| Crystal | Symmetry | Case | Theory | Remark | Result |
|---|---|---|---|---|---|
| (OH + H)/Ge(100)-(2×1) with one pair on every dimer and all pairs oriented alike along the row | - | band of the Ge-O stretch of O bonded to Ge and Hf (mixed with the Hf-O stretch of O bonded to Ge and Hf; one mode per cell) at the reacting site after the step O-H* + Hf(NEtMe)4 → O-Hf(NEtMe)3* + HNEtMe, cell covering 1.3 square nanometres | rev-vdW-DF2 | the product may have lower forms | harmonic wavenumber 817 cm-1 |
| gaseous AlH2Cl⁺ | - | doublet, cation of: chlorodihydridoaluminium | ωB97X-D3(BJ) | - | harmonic wavenumber (mode 1 of 6 in ascending order) 177 cm-1; harmonic wavenumber (mode 2 of 6 in ascending order) 397 cm-1; harmonic wavenumber (mode 3 of 6 in ascending order) 428 cm-1; harmonic wavenumber (mode 4 of 6 in ascending order) 628 cm-1; harmonic wavenumber (mode 5 of 6 in ascending order) 840 cm-1; harmonic wavenumber (mode 6 of 6 in ascending order) 2065 cm-1 |
| H-terminated Si(100)-(2×1) (one H per dimer atom) | - | band of the antisymmetric C-H stretch of CH3 bonded to C (2 modes per cell) at the reacting site after the step Si-H* + Si(nPr)Cl3 → Si-Si(nPr)Cl2* + HCl, cell covering 1.2 square nanometres | rev-vdW-DF2 | the product may have lower forms | harmonic wavenumber (intensity-weighted mean) 3004 cm-1 |
| (0001)-oriented α-Al2O3 with a bare surface | - | gain peak (mostly the C-H stretch of CH3 bonded to N; the 3rd highest in wavenumber of 3 such) in the infrared difference spectrum (after less before, reacting groups only, field normal to the surface, 20 cm-1 line width) of the step SiMe3(NMe2) → SiMe3* + NMe2*, cell covering 1.4 square nanometres | r2SCAN+rVV10 | such values missed their lab check in r2SCAN+rVV10; the product may have lower forms | harmonic wavenumber 2862 cm-1 |
| gaseous CHBrI⁻ | - | singlet, anion of: bromoiodomethyl radical | ωB97X-D3(BJ) | - | harmonic wavenumber (mode 1 of 6 in ascending order) 127 cm-1; harmonic wavenumber (mode 2 of 6 in ascending order) 431 cm-1; harmonic wavenumber (mode 3 of 6 in ascending order) 475 cm-1; harmonic wavenumber (mode 4 of 6 in ascending order) 951 cm-1; harmonic wavenumber (mode 5 of 6 in ascending order) 1150 cm-1; harmonic wavenumber (mode 6 of 6 in ascending order) 3000 cm-1 |
| β-Si3N4(0001) with 6.0 NH2/nm² and 6.0 NH/nm² | - | band of the bend of NH bonded to Hf and Si (one mode per cell) at the reacting site after the step N-H* + Hf(NEtMe)4 → N-Hf(NEtMe)3* + HNEtMe, cell covering 1.5 square nanometres | DFT (PBEsol) | such values missed their lab check in r2SCAN+rVV10; the product may have lower forms | harmonic wavenumber 945 cm-1 |
| wurtzite ZnO | P63mc | vacancy of Zn next to interstitial H, charge -1, Cs symmetry, local vibrational mode: the 2nd highest of 5 found about its light atoms, a bend or wag of H across its bond to O | PBEsol at r2SCAN's lattice | further local modes may be missing | harmonic wavenumber 847 cm-1 |
| m-HfO2 | - | pair made of H in an interstitial position and substitutional S on the O site, charge +3, at a 3-fold site of O, C1 symmetry, local vibrational mode: the highest of 2, mainly a stretch of O-H | DFT (r2SCAN) | - | harmonic wavenumber 3511 cm-1; harmonic wavenumber (D in place of the defect's H) 2552 cm-1; harmonic wavenumber (¹⁸O in place of ¹⁶O at an O 0.98 Å from the defect's H) 3500 cm-1 |
| α-cristobalite SiO2(101) with 4.9 single silanols per nm² | - | band of the symmetric C-H stretch of CH2 bonded to C and Si (one mode per cell) at the reacting site after the step O-H* + Si(nPr)Cl3 → O-Si(nPr)Cl2* + HCl, 1.6 nm² cell | r2SCAN+rVV10 | such values missed their lab check in r2SCAN+rVV10; the product may have lower forms | harmonic wavenumber 2997 cm-1; anharmonic wavenumber (Morse estimate) 2867 cm-1; harmonic wavenumber with D in place of H 2179 cm-1 |
| 4H-SiC | - | N in an interstitial position, 4H polytype, charge 0, Cs symmetry, local vibrational mode: the 4th highest of 4, in a phonon gap | DFT (r2SCAN) | its lab check passed, but had no case like this | harmonic wavenumber 678 cm-1; harmonic wavenumber (¹⁵N in place of ¹⁴N at the defect's N) 674 cm-1 |
| cubic Cu2O (copper oxide) | Pn-3m | pair made of H in an interstitial position and substitutional Na on the Cu site, charge 0, C1 but nearly Cs symmetry, local vibrational mode: the 3rd highest of 3 | DFT (r2SCAN) | - | harmonic wavenumber 758 cm-1 |
| hydroxylated bixbyite-type In2O3(111) (3.4 bridging OH nm⁻²) | - | band of the skeletal bend at Si bonded to three C and O (mixed with the skeletal bend at In bonded to six O; antisymmetric In-O stretch of O bonded to two In and Si; the higher in wavenumber of 2 such; one mode per cell) at the reacting site after the step O-H* + SiMe3(NMe2) → O-SiMe3* + HNMe2, cell covering 1.8 square nanometres | rev-vdW-DF2 | such values missed their lab check in r2SCAN+rVV10; the product may have lower forms; less sure, as it couples to atoms that were held | harmonic wavenumber 363 cm-1 |